VBr3 [P-1, #2] was studied in HSE06, where its net spin moment equals 0.50 μB per atom.
Within r2SCAN, VTe2 [R3m, #160] is found to have a net spin moment of 0.00 μB per atom.
Within r²SCAN+rVV10, SrI2 [R-3, #148] is found to have a net spin moment of 0.00 μB per atom.
Within PBE, La4Eu3Rh4Te5 [R-3m, #166] is found to have a net spin moment of 1.31 μB per atom.
Si2O(SO4)3 [P6_3/m, #176] was studied in r2SCAN, where its net spin moment equals 0.00 μB per atom.
Ba3SnN [P4/mmm, #123] was studied in r2SCAN, where its net spin moment equals 0.16 μB per atom.
Within PBE, Ag2HgSnS4 [I-4] is found to have a net spin moment of 0.00 μB per atom.
Ga2Al2SeS3 [P3m1, #156] was studied in r²SCAN+rVV10, where its net spin moment equals 0.00 μB per atom.
TiReP [Ima2] was studied in r2SCAN, where its net spin moment equals 0.00 μB per atom.
BeSiO3 [C2/c] was studied in r2SCAN, where its net spin moment equals 0.00 μB per atom.
Within PBE, MnPd3Ge [P4/nmm] is found to have a net spin moment of 0.00 μB per atom.
Within HSEsol, KAu5S4 [I4/m, #87] is found to have a net spin moment of 0.00 μB per atom.